Q: What does r2SCAN on r2SCAN+rVV10 geometries give for a surface O atom (bonded to Si, and to Hf of the adsorbate; 0.4 Å below the adsorbate-free surface's top heavy atom) beside the adsorbed product of the step O-H* + Hf(OEt)4 → O-Hf(OEt)3* + EtOH on (101) face of alpha-cristobalite SiO2 carrying 4.9 hydroxyls per square nanometre as single silanols (0.61 nm⁻² coverage) (remark: the product may have lower forms)?
A: The ground-state partial charge on O from Bader analysis is -1.48 e and the O Bader charge (core-hole state, incl. hole charge) is -0.84 e.